{"compound": "cubic CrFe4Rh", "space_group": "F-43m", "system": "Au_Rh, site fraction 1/4", "method": "DFT-r2SCAN", "remark": "doubtful", "total magnetic moment per cell [Bohr magnetons]": 62.46}
{"compound": "SrMgSn", "space_group": "Pnma", "method": "DFT-PBEsol", "E_form [eV atom⁻¹]": -0.61}
{"compound": "tetragonal MnNiAl2", "space_group": "P4/mmm", "method": "rVV10", "atomic volume [Å³/atom]": 12.6}
{"compound": "rhombohedral BaH2Ni3V2O10", "space_group": "R-3m", "system": "Sb_Ni, site fraction 1/6", "method": "DFT-PBEsol", "remark": "not the ground state; doubtful: the moment doesn't fit the electron count, so bands are partly filled on this k-mesh", "total magnetic moment per cell [Bohr magnetons]": 7.313, "largest atomic spin magnetic moment [Bohr magnetons]": 1.381}
{"compound": "chalcopyrite silver gallium telluride", "method": "revPBE0", "calculated largest spacing between adjacent energy levels near the Fermi level [eV]": 1.796, "calculated E_gap (HOMO-LUMO) [eV]": 1.796, "experimental value": "band gap = 1.32 eV (chalcopyrite, 298 K, direct)"}
{"compound": "BaCo2Ga5", "space_group": "Immm", "system": "(100) surface, 4.0 Å film", "method": "DFT-PBEsol", "γ_surf [J m-2]": 1.12}
{"compound": "tetragonal MgLa2Y", "space_group": "P4mm", "system": "(110) slab, 7.8 Å thick", "method": "DFT-r2SCAN", "N(E) within ~0.2 eV of EF [states/eV per atom]": 1.340}
{"compound": "hexagonal BaNi2Si", "space_group": "P6_3/mmc", "method": "DFT-r2SCAN", "N(E) within ~0.2 eV of EF [states/eV per atom]": 0.702}
{"compound": "CoPd4", "space_group": "C2/m", "method": "DFT-r2SCAN", "remark": "doubtful: the cells may be in different spin or electronic states, so their differences needn't come from the stated change", "N(E) within ~0.4 eV of EF [states/eV per atom]": 1.106}
{"compound": "tetragonal Ta8Sn", "space_group": "I4/mmm", "system": "(100) slab, 14.7 Å thick", "method": "DFT-r2SCAN", "γ_surf [J m-2]": 3.10}
{"compound": "tetragonal Co2PtNiAl2", "space_group": "P4mm", "method": "DFT-PBEsol", "lowest q = 0 optical phonon frequency ν_opt (minus sign if imaginary) [cm-1]": 115.0}
{"compound": "tetragonal La5In2As", "space_group": "I4/mcm", "method": "DFT-PBEsol", "N(E) within ~0.4 eV of EF [states/eV per atom]": 0.973}